Computed values

formula & case & functional & remark & core-level C 1s binding-energy shift (relative to C bonded to 3 H and Al in gaseous AlMe2(OiPr)) [eV] \\
\hline
am-SiO$_2$ with a surface OH concentration of 4.1 per nm² & C atom (in C4H10AlO; bonded to 3 H and Al) of the adsorbed product of the step O-H* + AlMe2(OiPr) → O-AlMe(OiPr)* + CH4, surface concentration Γ = 0.69 nm⁻² & HSE06 ΔSCF on r²SCAN+rVV10 geometries & not checked against measurements; one small patch, and a learned potential made the glass; the surface is metastable, as it has a lower form; the product may have lower forms & -0.46 \\